DFT (r2SCAN) predicts that a freestanding 0.5-nm-thick (100)-oriented thin film of AuAl₂ (space group Fm-3m, #225) (3 atomic layers thick, Al-terminated top and bottom, current in the [001] direction at 300 K) (remark: not checked against measurements) has a ballistic-limit G/W (chemical potential shift Δμ = -0.2 eV) of 5.42 G₀/nm, a ballistic-limit G/W (chemical potential shift Δμ = -0.1 eV) of 6.12 G₀/nm, a ballistic-limit G/W (chemical potential shift Δμ = +0.1 eV) of 7.21 G₀/nm and a ballistic-limit G/W (chemical potential shift Δμ = +0.2 eV) of 6.75 G₀/nm.
PBEsol on rescaled r2SCAN geometries predicts that a freestanding 3.1-nm-thick (110)-oriented thin film of ScAl (space group Pm-3m, #221) (13-atomic-layer film with current flowing along [1-10] at 300 K) (remark: not checked against measurements) has a conductance per unit width in the ballistic limit of 15.0 G₀/nm, a ballistic conductance normalised to cross-sectional area of 0.377 ×10¹⁵ S/m², an area-normalized ballistic conductance relative to bulk of 0.990 and a CRTA conductivity divided by the bulk value at identical τ of 0.820.
PBEsol on rescaled r2SCAN geometries gives a freestanding 0.8-nm-thick (11-20)-oriented thin film of Ni₂Al₃ (space group P-3m1, #164) (4-atomic-layer film with current flowing along [1-100] at 300 K) (remark: not checked against measurements) a ballistic-limit G/W (chemical potential shift Δμ = -0.2 eV) of 7.30 G₀/nm, a ballistic-limit G/W (chemical potential shift Δμ = -0.1 eV) of 6.79 G₀/nm, a ballistic-limit G/W (chemical potential shift Δμ = +0.1 eV) of 7.68 G₀/nm and a ballistic-limit G/W (chemical potential shift Δμ = +0.2 eV) of 7.48 G₀/nm.
PBEsol + non-self-consistent spin-orbit coupling on rescaled r2SCAN geometries gives a freestanding 0.57-nm-thick (001)-oriented thin film of TaP (space group I4₁md, #109) (asymmetric slab of 4 atomic layers, ordered F adlayer (9 atoms/nm²) on the Ta-terminated top surface, 300 K, transport along the higher-conductivity in-plane <100> direction) (remark: not checked against measurements) a ballistic-limit G/W (chemical potential shift Δμ = -0.2 eV) of 6.38 G₀/nm, a ballistic-limit G/W (chemical potential shift Δμ = -0.1 eV) of 5.97 G₀/nm, a ballistic-limit G/W (chemical potential shift Δμ = +0.1 eV) of 5.83 G₀/nm and a ballistic-limit G/W (chemical potential shift Δμ = +0.2 eV) of 4.75 G₀/nm.